DFT results

As measured, MgSiO3 (Pbca) has a formation enthalpy of -1546 kJ/mol, or -3.2037 eV/atom (298 K). We ran r2SCAN on MgSiO$_3$ post-perovskite (Cmcm, no. 63) and found that its energy of formation is -2.82 eV per atom.

We ran optB88-vdW on Zn$_2$CdMgS$_4$ (R3m, no. 160) (remark: doubtful: it includes the strain energy of another functional's geometry) and found that its energy of formation is -1.05 eV per atom.

We ran r2SCAN on BeMg$_3$O$_4$ (P6$_3$mc, no. 186) and found that its energy of formation is -2.88 eV per atom.

When InCdSbSe (R3m, no. 160) is calculated with SevenNet-l3i5 (machine-learned potential), the energy of formation is -0.38 eV per atom.

When Lu$_2$MgGeO$_6$ (R$\bar{3}$, no. 148) is calculated with r2SCAN, the energy of formation is -3.04 eV per atom.

We ran MACE-MPA-0 (machine-learned potential) on K3RbSeTe (R3m) and found that its energy of formation is -1.06 eV per atom.

When ZrNbMo (Imma) is calculated with r2SCAN+SOC, the energy of formation is -0.08 eV per atom.

When Ga$_3$AuCa$_2$ (Cm, no. 8) is calculated with LDA (remark: doubtful: it includes the strain energy of another functional's geometry), the energy of formation is -0.68 eV per atom.

We ran PET-OMat-S (machine-learned potential) on Tl$_2$RbGd$_3$S$_6$ (C2/m, no. 12) and found that its energy of formation is -1.63 eV per atom.

We ran PBEsol on GaInSr (P3m1, no. 156) and found that its energy of formation is -0.44 eV per atom.

When HgMgSi$_2$Sb$_4$ (I$\bar{4}$, no. 82) is calculated with r2SCAN, the energy of formation is 0.00 eV per atom.

We ran PBEsol on Ti4PtAg (P4/mmm) and found that its energy of formation is -0.38 eV per atom.

When HfAuAl (F-43m) is calculated with RPA@r2SCAN, the energy of formation is -0.51 eV per atom.

We ran vdW-DF3-opt2 on Ti$_3$HfGe$_2$ (I4mm, no. 107) and found that its energy of formation is -0.65 eV per atom.

When HgCd$_4$Te$_5$ (Imm2, no. 44) is calculated with PET-MAD-S 1.6 (machine-learned potential), the energy of formation is -0.51 eV per atom.

When SnBa$_4$SiS$_8$ (Pm, no. 6) is calculated with r2SCAN+SOC, the energy of formation is -1.80 eV per atom.